Computed values

1. rhombohedral Bi2 Mg1 O6 Te1 (R-3, No. 148): r2SCAN meta-GGA high-frequency dielectric constant 5.72, min ω_opt(Γ) -195 cm-1, ω_max(Γ) with LO–TO splitting 588 cm-1
2. orthorhombic Cs1 K1 P3 (Fmmm, No. 69): r2SCAN meta-GGA conduction-band density of states effective mass 1.827 m_e, electron effective mass in the lightest direction 0.61 m_e, effective electron mass m_n* in the direction of largest mass 0.91 m_e, vertical energy gap from the conduction band edge to the next band up 0.42 eV, DOS effective mass m_d* for holes 0.793 m_e, minimum eigenvalue of the hole effective-mass tensor 0.537 m_e